Rh3Cr in #221 by PET-OMat-S (machine-learned potential) → volume per atom 13.6 Å³/atom
InSb in #156, molybdenum at the indium position (Mo_In), site fraction 1/18 by GGA-PBEsol (remark: doubtful) → substitutional energy 2.92 eV
Ni5Pd2Co7 in #156, gold at the palladium position (Au_Pd) (next to 6 Ni and 6 Pd), dopant: Au, 16.7% by r2SCAN+rVV10 → DOS within ~0.4 eV of E_F 0.974 states/eV per atom, near-E_F spin polarization -69.83 %, total spin magnetic moment of the cell 50.6 μB, maximum site-projected spin moment 1.997 μB
GaTlO2 in #46, (010) slab, 4.0 Å slab by HISS → calculated minimum vertical band gap 3.643 eV
In5AgS4Se4 in #111, zinc at the indium position (Zn_In) (next to 2 S and 2 Se), site fraction 1/10 by r2SCAN meta-GGA → unit cell dimension a 5.653 Å, c lattice constant 11.82 Å, mean dopant–neighbour distance over the 4 closest atoms 2.416 Å, relative variation of the volume per atom -2.195 %
Pt3HfSe8, niobium at the platinum position (Nb_Pt) (site 2 of 2) in a sheet, site fraction 1/9 by HSE06 hybrid DFT → calculated largest gap near E_F 0.676 eV, calculated energy of the lowest unoccupied state relative to the highest occupied state 0.000 eV
Mn in #217 by r2SCAN+rVV10 (remark: doubtful: the run may have ended in a false, metastable or unconverged electronic or spin state) → DOS within ~0.4 eV of E_F 1.052 states/eV per atom, near-E_F spin polarization -64.24 %, maximum site-projected spin moment 4.004 μB [measured: ordered moment = 1.83 μB (α, for Mn, site II, noncollinear antiferromagnetic state, Freeman-Watson form factor, neutron diffraction)]
ZnFrAs in #194, mercury at the zinc position (Hg_Zn), site fraction 1/8 by r2SCAN meta-GGA → unit cell dimension a 4.304 Å, c lattice constant 12.10 Å, mean dopant–neighbour distance over the 3 closest atoms 2.606 Å, relative variation of the volume per atom 1.806 %
OsRu3P2O10 in #12 by r2SCAN meta-GGA → DOS within ~0.4 eV of E_F 0.170 states/eV per atom, excess enthalpy over a mechanical mixture of I41/amd Os2PO5 and I41/amd Ru2PO5 -3.737 meV per atom
AlAu2 in #62, (100) slab, 6.8 Å slab by r2SCAN meta-GGA → work function Φ 4.60 eV
CsRbBr2F2 in I4mm, (110) surface, 11.8 Å film by SevenNet-l3i5+D3(BJ) (machine-learned potential) → surface energy γ 0.17 J m-2
SrFeGa4 in Pmma, Si substituting for Ga (4-fold site), 1 in 16 by HSE06 hybrid DFT (remark: doubtful: a label or description may not fit the structure that was computed) → total spin magnetic moment of the cell 7.51 μB
Hf3Zr2S6Te4 in P1, neutral S vacancy (site 4 of 6), 30-atom cell by r2SCAN+D3(BJ) → mean outward NN displacement Δr around the defect 0.339 Å, maximum host-atom displacement Δr_max 0.374 Å
rhombohedral TaBiBa2O6, niobium at the barium position (Nb_Ba), site fraction 1/6 by r2SCAN+D3(BJ) → total spin magnetic moment of the cell 1 μB, maximum site-projected spin moment 0.143 μB
AlZnY2 in #38, tin at the zinc position (Sn_Zn), site fraction 1/6 by r2SCAN meta-GGA → substitutional energy -0.99 eV
CoTiSi in #157, rhodium at the silicon position (Rh_Si) (next to 6 Co and 3 Ti), site fraction 1/9 by r2SCAN+rVV10+SOC → DOS within ~0.4 eV of E_F 0.653 states/eV per atom